First-principles data

When an O atom (neighbours Ga at 1.77 Å (which has 4 O), Zn at 1.94 Å (4 O), In at 2.15 Å (5 O); 1.8 Å from the defect) at an O vacancy (charge +2; the missing O was bonded to 1 In, 1 Ga and 1 Zn; nearest metals Ga at 2.2 Å, In at 2.3 Å, Zn at 2.3 Å, Zn at 2.7 Å and Zn at 3.2 Å) in amorphous InGaZnO$_4$ quenched at 3 K/ps (1 eV broadening, energy scale calibrated to ZnO's measured peak) is calculated with r²SCAN with half a core hole (remark: not checked against measurements; a learned potential made the glass), the O K-edge XANES peak height (absolute cross section, peak 1 of 3) is 1.03 Mb, the cross section at the 2nd of 3 maxima in the O K-edge NEXAFS is 0.79 Mb and the oxygen K-edge X-ray absorption cross section at peak 3 of 3 is 0.53 Mb.